First-principles data

| compound | system | theory | remark | result |
|---|---|---|---|---|
| dangling bond of O3≡Si• type near the Si(110)/SiO$_2$ interface | 4.3 Å into the amorphous SiO2 from interface 2, total charge 0, reaction: Si-H + H2O → Si-OH + H2 | RPBE | one path at one site in one model; may include a change elsewhere in the stack; the reactants have a lower arrangement; not checked against measurements | energy of the initial state relative to the neutral passivated site alone and H2O in the gas 1.12 eV |
| near-interface trivalent silicon (two N back bonds, one O back bond), Si$_4$O$_5$N$_2$ on Si(001) | 1.9 Å into the amorphous Si4O5N2 from interface 1, total charge 0, reaction: Si-Cl + H2O → Si-OH + HCl | r2SCAN+rVV10 | one path at one site in one model; not checked against measurements | energy of the initial state relative to the neutral passivated site alone and H2O in the gas -0.53 eV; energy of the final state relative to the neutral passivated site alone and H2O in the gas -0.92 eV |